First-principles data

6R-tantalum(IV) sulfide, point defect Mo_Ta (site 1 of 2), sublattice concentration 1/8 | HSE06+D3(BJ) | substitutional energy 1.72 eV
MgNi2IrO6 (R3), Pt substituting for Ni (site 1 of 2), 1 in 8 | DFT-r2SCAN (remark: doubtful: the cells may be in different spin or electronic states, so their differences needn't come from the stated change) | substitutional energy 2.33 eV
MoNb5 (P4/mmm), point defect Ti_Nb (site 1 of 3), sublattice concentration 1/20 | MACE-MPA-0 (machine-learned potential) | substitutional energy 0.15 eV
Cu3AsS4 (I-42m), point defect Co_Cu (site 1 of 2), sublattice concentration 1/15 | DFT-PBEsol | substitutional energy 0.17 eV
AlCoMn2 (F-43m), point defect Na_Mn (next to 4 Co and 4 Mn), sublattice concentration 1/16 | PET-OMat-S (machine-learned potential) | substitutional energy 3.70 eV
In2Pt3 (P63/mmc), point defect Re_Pt, sublattice concentration 1/24 | r2SCAN+rVV10 | substitutional energy 2.91 eV
D0c AlPt3, point defect Li_Al, sublattice concentration 1/8 | DFT-HSE06 (remark: doubtful: the cell's symmetry or starting geometry may have kept it from a lower structure) | substitutional energy 1.95 eV
Sn2CuAu (P-1), point defect Ga_Sn (site 3 of 3), sublattice concentration 1/12 | optPBE-vdW (remark: doubtful: it includes the strain energy of another functional's geometry) | substitutional energy 0.05 eV
Sn4CuTi (P4/mcc), point defect W_Ti, sublattice concentration 1/4 | DFT-r2SCAN | substitutional energy 1.03 eV
TiW (I4/mmm), Ta substituting for Ti (14-fold site), 1 in 16 | PET-MAD-S 1.6 (machine-learned potential) | substitutional energy -0.01 eV
RhIr3Sr2 (R-3m), point defect Na_Sr, sublattice concentration 1/8 | DFT-HSE06 | substitutional energy 1.09 eV
PtZr2Si2 (P4/mbm), point defect Ir_Pt, sublattice concentration 1/6 | BEEF-vdW | substitutional energy -0.11 eV